First-principles data

compound & space group & functional & result \\
\hline
MgHgTeSe & R3m & derived from AMSET without the carriers' screening of phonons (r²SCAN's bands fitted to HSE06's, with spin-orbit coupling), and from the phonons' Boltzmann equation (r²SCAN+rVV10) & maximum p-type thermoelectric figure of merit at 600 K (κL scaled from 300 K) 0.423 \\
orthorhombic Y2TeS2 & Immm, No. 71 & Boltzmann equation in r²SCAN+rVV10 & ratio of coherence conductivity κc to total lattice thermal conductivity κL at 300 K (BTE with the r2SCAN functional) 2.45 %; lattice thermal conductivity anisotropy ratio κ_max/κ_min at 300 K (BTE, r2SCAN) 1.65; lattice contribution to the thermal conductivity along the least conducting axis at 300 K, calculated by solving the BTE with the r²SCAN functional 3.31 W m⁻¹ K⁻¹; mean relative spectral width of the phonon modes at 300 K from Boltzmann transport theory at the r²SCAN level 5.67 %; isotropic average of the lattice thermal conductivity tensor at 300 K (Boltzmann transport, r2SCAN meta-GGA) 4.67 W m⁻¹ K⁻¹ \\